Simulation summary

Ti5Mo3 (space group R-3m, #166) was studied in r2SCAN meta-GGA, where its theoretical band gap equals 0.00 eV. When Ti0.625Mo0.375 (alloy, bcc, Im-3m) is measured, the band gap is 0 eV (a metal, no gap).
HgIn2S4 thiospinel was studied in HSE06, with r2SCAN's spin-orbit correction, where its theoretical band gap in the photodiode equals 1.42 eV.
zavaritskite (BiOF) was studied in r2SCAN meta-GGA, where its theoretical Kane energy of the transition across the least direct gap equals 0.00 eV.
AlSiCN (space group P3m1, #156) (element: C) was studied in GIPAW in r2SCAN-L, on the structure from r2SCAN, where its mean shift of ¹³C equals 35.4 ppm and its largest span of ¹³C's shielding equals 38.5 ppm.
Cr8O21 (space group P-1, #2) (gap: own, wavelength: 612, thickness: 500) was studied in r2SCAN with independent particles and r2SCAN's gap, at long wavelengths, where its long-wave refractive index by independent particles equals 2.53 and its long-wave birefringence by independent particles equals 0.134.
Ag2Ga2SeS3 (space group C2, #5) was studied in Boltzmann equation in r2SCAN, where its share of the lattice thermal conductivity that is tunnelling between modes at 300 K by the Boltzmann equation in r2SCAN equals 14.94 %, its ratio of the best direction's lattice thermal conductivity to the worst's at 300 K by the Boltzmann equation in r2SCAN equals 1.19, its lattice thermal conductivity in its worst direction at 300 K by the Boltzmann equation in r2SCAN equals 0.72 W/(m K), its mean width of the phonons, as a share of their frequency, at 300 K by the Boltzmann equation in r2SCAN equals 4.00 % and its mean lattice thermal conductivity in r2SCAN at 300 K equals 0.79 W/(m K).
Pr3GaSi3 (space group Imm2, #44) was studied in r2SCAN meta-GGA, where its volume equals 23.5 Å³/atom.
PtGe2 (space group Fm-3m) was studied in r2SCAN meta-GGA, where its energy of formation equals -0.27 eV/atom.
Ti5MnSb2 (space group I4/mcm, #140) was studied in r2SCAN meta-GGA, where its bulk modulus equals 113 GPa.
Within r2SCAN, from the Fermi surface, AuPb3 (space group Pm-3m, #221) is found to have a mean plasma frequency of 6.66 eV.
chalcopyrite CdSnP2 was studied in r2SCAN meta-GGA, where its lattice thermal conductivity in its best direction at 300 K by the Boltzmann equation in r2SCAN equals 17.60 W/(m K) and its rise in the lattice thermal conductivity in r2SCAN at 300 K with one isotope of each element equals 4.42 %.
Within HSE06 hybrid DFT, ScO2 (space group C2/m) is found to have a theoretical band gap of 5.34 eV.